First-principles data

CuS (copper(II) sulphide) (No. 63), (0 0 1) surface plane, 13.2 Å thick | LDA | electronic density of states near the Fermi level (within about 0.2 eV) 0.203 states/eV per atom
Pd3Li intermetallic (No. 221), (1 1 1) surface plane, 4.5 Å thick | r²SCAN | electronic density of states near the Fermi level (within about 0.2 eV) 1.019 states/eV per atom
SbAs (R3m), (11-20) surface, 8.1 Å film | LDA (remark: doubtful) | electronic density of states near the Fermi level (within about 0.2 eV) 0.107 states/eV per atom
TiSnS4 (C2/m), sheet, 2 layers | PBE+D3(BJ) (remark: doubtful) | electronic density of states near the Fermi level (within about 0.2 eV) 0.129 states/eV per atom
TaC (tantalum(IV) carbide), (110) slab, thickness ≈ 8 Å, Hf substituted for the outermost Ta | PBE (remark: doubtful) | electronic density of states near the Fermi level (within about 0.2 eV) 0.445 states/eV per atom
CeGa2Al2 intermetallic (No. 139), (1 0 0) surface plane, 4.2 Å thick | PBEsol | electronic density of states near the Fermi level (within about 0.2 eV) 1.812 states/eV per atom | electron spin polarization in an energy window around E_F 61.90 % | largest on-site spin moment 0.887 μ_B
hexagonal WC (P-6m2), (11-20) surface, 10.2 Å film | PBE | electronic density of states near the Fermi level (within about 0.2 eV) 0.370 states/eV per atom
3R-NbSe2 (R3m), sheet, 2 layers | PBE | electronic density of states near the Fermi level (within about 0.2 eV) 0.868 states/eV per atom
hafnium tantalum carbide (HfTa2C3), (001) slab, ~10 Å thick ({110} of the parent cubic lattice), outermost Ta replaced by W | PBEsol | electronic density of states near the Fermi level (within about 0.2 eV) 0.336 states/eV per atom
Ni (Fm-3m), (001) surface, 7.0 Å film | PBE | electronic density of states near the Fermi level (within about 0.2 eV) 1.817 states/eV per atom | electron spin polarization in an energy window around E_F -82.00 % | largest on-site spin moment 0.762 μ_B
hafnium nitride (Hf4N3) (No. 139), (1 0 0) surface plane, 9.0 Å thick | PBEsol | electronic density of states near the Fermi level (within about 0.2 eV) 0.599 states/eV per atom
(11-20) CSi3 surface (No. 156), 6.8 Å thick | r²SCAN | electronic density of states near the Fermi level (within about 0.2 eV) 0.219 states/eV per atom
ScAg2 intermetallic, (001) slab, thickness ≈ 14 Å, Zn substituted for the outermost Ag | PBEsol | electronic density of states near the Fermi level (within about 0.2 eV) 0.752 states/eV per atom
CdO (Fm-3m), (001) surface, 7.1 Å film | PBEsol | electronic density of states near the Fermi level (within about 0.2 eV) 0.071 states/eV per atom
(11-20) delta-tungsten mononitride surface, 5.7 Å thick | LDA | electronic density of states near the Fermi level (within about 0.2 eV) 0.356 states/eV per atom
ZrS (P4/nmm), (001) surface, 21.4 Å film | PW91 | electronic density of states near the Fermi level (within about 0.2 eV) 0.570 states/eV per atom